Simulation summary

* SrSnVO5 (space group C2/c): r²SCAN+U and HSE06 static dielectric constant 16
* nickel fluosilicate (NiSiF6) (space group R-3): r²SCAN+U and HSE06 static dielectric constant 5